Computed values

Within GGA-PBEsol, Ni2WB2 in C2/m, #12 is found to have a bulk modulus of 292 GPa.

Within r²SCAN, GaV2Nb in Fm-3m, #225 is found to have a bulk modulus of 146 GPa.

Within r²SCAN, CuAlS2 in P-42m is found to have a bulk modulus of 36 GPa. When CuAlS2 (chalcopyrite, I-42d) is measured, the bulk modulus is 94 GPa.

Within r²SCAN, Al2CoFe in I4/mmm, #139 is found to have a bulk modulus of 157 GPa.

FeHg2AgTe4 in I-42m, #121 was studied in r2SCAN+rVV10, where its bulk modulus equals 46 GPa.

Nb2Ba3O7 in I4/mmm, #139 was studied in r²SCAN, where its bulk modulus equals 142 GPa.

Sc7HfO4N4 in P4/mmm was studied in r²SCAN, where its bulk modulus equals 214 GPa.

Within r2SCAN+U, Cu2LaO3 in Cmmm, #65 is found to have a bulk modulus of 128 GPa.

Within r²SCAN, Nb4MnC4 in I4/m is found to have a bulk modulus of 199 GPa.

ScCuO3 in R3c, #161 was studied in r²SCAN, where its bulk modulus equals 176 GPa.

Within r²SCAN, InLi3P2 in I-42d, #122 is found to have a bulk modulus of 47 GPa.

TlFeTe2 in P21/c was studied in r2SCAN+rVV10, where its bulk modulus equals 21 GPa.